DFT results

[r²SCAN on HSE06 geometries] Si (silicon), Au_Si center, charge +1, spin 1, about Cs symmetry, nucleus: Si with 4 Si at 2.35 to 2.36 Å, 5.91 Å from the atom with the most spin, mean of 3 alike (remark: the ground state is unsure; the isotropic part lacks core polarization): Si-29 contact hyperfine constant = -9.84 MHz, A_dip(²⁹Si) (A∥ = A_iso + 2A_dip) = -2.30 MHz
[DFT-HSE06] beta-silicon nitride, Pt_i center, charge +1, spin 1/2, about Ci symmetry, nucleus: Si with 4 N at 1.71 to 1.77 Å, 2.8 Å from the atom with the most spin, mean of 2 alike (remark: the isotropic part lacks core polarization): Si-29 contact hyperfine constant = 4.29 MHz, A_dip(²⁹Si) (A∥ = A_iso + 2A_dip) = -0.50 MHz
[DD-PBE0 on HSE06 geometries] 4H-silicon carbide, Ti_Si-V_C, 4H polytype, charge +1, spin 1/2, on the hexagonal site of C and the quasi-cubic site of Si, about Cs symmetry, nucleus: Si with 4 C at 1.88 to 1.93 Å, 4.79 Å from the atom with the most spin (remark: the isotropic part lacks core polarization): Si-29 contact hyperfine constant = -20.9 MHz, A_dip(²⁹Si) (A∥ = A_iso + 2A_dip) = -3.12 MHz
[PBEsol on HSE06 geometries] α-quartz SiO2 (P3221), C on O's site next to C on O's site, charge -1, spin 1/2, about C1 symmetry, nucleus: Si with 3 O at 1.62 to 1.64 Å and 1 C at 1.80 Å, 1.8 Å from the atom with the most spin (remark: the isotropic part lacks core polarization): Si-29 contact hyperfine constant = 11.2 MHz, A_dip(²⁹Si) (A∥ = A_iso + 2A_dip) = -2.50 MHz